Simulation summary

crystal  space group  system  theory  result
MgHfB4  P6/mmm  -  r²SCAN  reflectance (450 nm) 35 %; reflectance (550 nm) 33 %; reflectance (633 nm) 39 %; reflectance (650 nm) 41 %
KEu(SO4)2  P-3m1  -  r²SCAN  energy above hull 44 meV/atom; cohesive energy 4.72 eV/atom; density 3.18 g/cm³
NbZn7  Fm-3m  -  r²SCAN  plasma frequency 5.14 eV; rms Fermi velocity 7.60 ×10⁵ m/s; resistivity times mean free path 17.4 ×10⁻¹⁶ Ω m²
CaLaPt2Zn2  P-3m1  -  r²SCAN  quadrupole coupling size (La) 35.0 MHz; highest NQR line (La) 7.51 MHz; field gradient Vzz (Zn) 10.5 ×10²¹ V/m²; field gradient's asymmetry (Zn) 0.00; quadrupole coupling size (Zn) 30.8 MHz; highest NQR line (Zn) 9.25 MHz
SrNiGa  P4/nmm  -  r²SCAN  electrons per atom (filled shells, Ni 3d) 9.0; band centre from the Fermi level (filled shells, Ni 3d) -1.82 eV; electrons per atom (filled shells, Ga 4s) 1.5; band centre from the Fermi level (filled shells, Ga 4s) -6.50 eV; electrons per atom (filled shells, Ga 4p) 2.8; band centre from the Fermi level (filled shells, Ga 4p) -2.29 eV
Ca3Pt2Ag  Cmmm  -  r²SCAN  width of hyperbolic range 0.00 eV; mean interband ε2 from 800 to 2500 nm 29
Cs2SnI5Cl  I4mm  Mössbauer hyperfine parameters of 119Sn  r2SCAN+rVV10  isomer shift against CaSnO3 or SnO2 (Sn) 1.33 mm/s; quadrupole splitting (Sn) -0.01 mm/s; field gradient Vzz (Sn) 0.122 ×10²¹ V/m²; field gradient's asymmetry (Sn) 0.00
La2Ni4SnSb3  P-4m2  -  r²SCAN  formation energy -0.73 eV/atom